Relaxed structures from a DFT study of the reaction Mo((CH3)3CN)2(N(CH3)2)2* → Mo((CH3)3CN)2(N(CH3)2)* + N(CH3)2* on Si-terminated tetragonal MoSi2(112) precovered with 1.8 (CH3)3CN per nm²

They can include metastable forms and reference structures, such as a clean host or a free molecule. Learned potentials proposed many of the starting structures, and made any amorphous part.

A slab (C12H27Mo32N3Si80), relaxed in rev-vdW-DF2 with the first 64 atoms held:
154
Lattice="12.8556 0 0 -0.0108 12.8556 0 0 0 27.5" pbc="T T F"
Si 0.033 0.033 6
Si 6.461 0.033 6
Si 3.244 3.247 6
Si 9.672 3.247 6
Si 0.028 6.461 6
Si 6.456 6.461 6
Si 3.239 9.675 6
Si 9.667 9.675 6
Si 4.03 0.817 6.673
Si 10.458 0.817 6.673
Si 0.814 4.031 6.673
Si 7.242 4.031 6.673
Si 4.025 7.245 6.673
Si 10.453 7.245 6.673
Si 0.808 10.459 6.673
Si 7.236 10.459 6.673
Mo 1.63 1.631 7.321
Mo 8.058 1.631 7.321
Mo 4.841 4.845 7.321
Mo 11.269 4.845 7.321
Mo 1.624 8.059 7.321
Mo 8.052 8.059 7.321
Mo 4.836 11.273 7.321
Mo 11.263 11.273 7.321
Si 5.657 2.445 7.968
Si 12.085 2.445 7.968
Si 2.44 5.659 7.968
Si 8.868 5.659 7.968
Si 5.652 8.873 7.968
Si 12.079 8.873 7.968
Si 2.435 12.087 7.968
Si 8.863 12.087 7.968
Si 0.015 0.015 8.641
Si 6.443 0.015 8.641
Si 3.226 3.229 8.641
Si 9.654 3.229 8.641
Si 0.01 6.443 8.641
Si 6.438 6.443 8.641
Si 3.221 9.657 8.641
Si 9.649 9.657 8.641
Mo 4.042 0.829 9.289
Mo 10.47 0.829 9.289
Mo 0.826 4.043 9.289
Mo 7.253 4.043 9.289
Mo 4.037 7.257 9.289
Mo 10.465 7.257 9.289
Mo 0.82 10.471 9.289
Mo 7.248 10.471 9.289
Si 1.642 1.643 9.937
Si 8.069 1.643 9.937
Si 4.853 4.857 9.937
Si 11.281 4.857 9.937
Si 1.636 8.071 9.937
Si 8.064 8.071 9.937
Si 4.847 11.285 9.937
Si 11.275 11.285 9.937
Si 5.639 2.427 10.609
Si 12.066 2.427 10.609
Si 2.422 5.641 10.609
Si 8.85 5.641 10.609
Si 5.633 8.855 10.609
Si 12.061 8.855 10.609
Si 2.417 12.069 10.609
Si 8.845 12.069 10.609
Mo 0.023 0.023 11.34
Mo 6.455 0.03 11.262
Mo 3.211 3.22 11.271
Mo 9.666 3.211 11.308
Mo 0.014 6.448 11.274
Mo 6.421 6.438 11.317
Mo 3.23 9.666 11.26
Mo 9.655 9.671 11.252
Si 7.282 3.996 11.841
Si 3.971 7.312 11.85
Si 4.021 0.821 11.858
Si 10.452 0.814 11.912
Si 0.845 4.02 11.903
Si 10.441 7.273 11.857
Si 0.819 10.453 11.872
Si 7.24 10.453 11.869
Si 4.742 4.747 12.484
Si 8.008 8.043 12.54
Si 11.255 4.87 12.622
Si 8.008 1.612 12.661
Si 1.672 8.009 12.69
Si 11.249 11.232 12.677
Si 4.829 11.274 12.658
Si 1.621 1.625 12.791
Mo 12.064 2.442 13.238
Mo 5.623 2.466 13.152
Mo 2.446 5.635 13.157
Mo 8.875 5.682 13.153
Mo 12.029 8.839 13.175
Mo 5.645 8.9 13.175
Mo 2.458 12.015 13.171
Mo 8.809 12.039 13.165
Si 9.549 3.424 13.803
Si 6.478 0.102 13.857
Si 12.768 0.067 13.945
Si 3.275 3.067 13.931
Si 0.103 6.498 13.873
Si 3.315 9.636 13.893
Si 9.618 9.647 13.866
Si 4.938 6.632 13.99
Si 6.661 4.812 14.053
Si 4.142 0.675 14.336
Si 10.504 7.213 14.349
Si 0.988 10.138 14.302
Si 10.451 0.604 14.402
Si 0.625 4.219 14.393
Si 7.104 10.574 14.374
Si 7.953 7.918 14.924
N 0.979 11.849 14.938
N 10.356 2.348 14.972
N 2.365 4.249 14.99
H 2.969 6.79 15.945
H 4.823 4.945 16.102
H 7.994 2.999 16.169
H 9.719 4.834 16.245
H 0.815 1.256 16.263
H 11.452 4.435 16.338
C 10.146 2.693 16.448
C 2.684 4.667 16.428
H 3.27 11.363 16.424
C 1.167 11.974 16.435
H 2.519 0.812 16.481
H 1.327 6.387 16.496
H 8.441 1.331 16.605
H 4.378 3.299 16.627
C 2.395 6.158 16.64
C 10.453 4.168 16.718
H 11.845 11.98 16.659
C 1.489 0.564 16.787
C 8.677 2.392 16.784
C 4.147 4.369 16.75
H 2.134 10.028 16.777
H 12.597 10.401 16.93
C 2.328 11.103 16.93
H 12.106 2.017 17.088
C 12.723 11.483 17.093
H 10.837 0.759 17.167
H 0.73 4.018 17.17
C 11.05 1.828 17.314
H 2.027 2.8 17.332
C 1.799 3.868 17.39
H 2.665 6.43 17.673
H 8.482 2.621 17.843
H 10.434 4.351 17.804
H 4.359 4.649 17.793
H 1.399 0.724 17.872
H 2.455 11.267 18.012
H 12.739 11.672 18.177
H 10.877 2.061 18.376
H 1.978 4.203 18.423
